Q: What does LDA give for spinel CoCr2O4 (space group Fd-3m)?
A: The largest atomic spin magnetic moment is 2.318 Bohr magnetons.

Task: estimate the GGA-PBE result for ordered Hf0.5Ti0.5Ge (space group Cmmm) (uniaxial strain ∥ [010]: +1.5%).
Answer: cell volume per atom 18 A^3/atom

Task: estimate the LDA result for zinc-blende BP (space group F-43m) (-2.4% biaxial strain in the (110) plane).
Answer: strain energy per atom 20.51 meV per atom and average in-plane stress (tensile positive) -11.84 GPa

Task: estimate the GGA-PBEsol result for KSr2AsI2 (space group P-6m2).
Answer: hole conductivity effective mass (directional harmonic mean) 1.067 m0, Hill shear modulus 13.31 GPa, E_Hill 33.63 GPa, single-crystal elastic constant C11 41.15 GPa and single-crystal elastic constant C12 18.72 GPa

Q: What does GGA-PBEsol give for CsScBr3 (space group P63/mmc)?
A: The electronic DOS in a window of about ±0.2 eV centered on the Fermi energy is 0.446 states/eV per atom.

Q: What does PET-MAD-S 1.6 (machine-learned potential) give for PbGe2Se3 (space group P-3m1)?
A: The formation energy from the elements is -0.3 eV per atom.

Task: estimate the GGA-PBE result for YNb (space group Pm-3m).
Answer: electronic DOS in a window of about ±0.2 eV centered on the Fermi energy 1.931 states/eV per atom, average electron speed at the Fermi level 3.679 10⁵ m/s and energy per atom referenced to the Cm structure 288.1 meV per atom

Task: estimate the MS2 result for AgCu2Sn (space group P4/mmm) (remark: doubtful: it includes the strain energy of another functional's geometry).
Answer: formation energy from the elements 0.0 eV per atom

Task: estimate the GGA-PBE result for alpha-cristobalite SiO2 (space group P41212) (-1.5% uniaxial strain along [001]).
Answer: lattice parameter a 5.086 Å, lattice constant c 7.004 Å, crystal density 2.203 g/cm3, average nearest-neighbor distance 1.625 Å, shortest O nearest-neighbour distance 1.625 Å and maximum first-shell bond length around oxygen 1.625 Å
In experiments on unstrained SiO2 (cristobalite, P41212), the density is 2.26 g/cm³ (X-ray density, phase in fly ash sintered at 1200 C, X-ray diffraction). In experiments on unstrained SiO2 (low cristobalite, P41212), a = 4.973, c = 6.927 Å (from used silica brick, X-ray diffraction).

Task: estimate the GGA-PBEsol result for In3BP4 (space group P-43m) (pressure: 0.5 GPa).
Answer: cell volume per atom 21 A^3/atom

Q: What does GGA-PBE give for ZnWF6 (space group R-3)?
A: The electronic DOS in a window of about ±0.2 eV centered on the Fermi energy is 1.717 states/eV per atom.

Q: What does SCAN give for MnCu7Bi4 (space group Amm2)?
A: The theoretical energy gap is 0.0 eV.